Computed values

Task: estimate the r2SCAN+rVV10 result for the reaction HfCl4 → HfCl3* + Cl* at a full inhibitor layer of butanal (bound by butanal → C4H7O* + ½ H2; 4.0 per nm²), less one molecule per cell, on bare W(110) (1.48 nm² cell).
Answer: Bader charge of the reacting W atom at the transition state 0.09 e, Bader charge of the reacting Hf atom at the transition state 2.23 e and Bader charge of the reacting Cl atom at the transition state -0.66 e